Calculations on Ge6AsTe6Br3 (R3m) (carriers: electrons) with HSE06 with spin-orbit coupling where it matters, at 300 K yield a density of states effective mass for electrons mde with the HSE06 hybrid functional of 0.73 m0.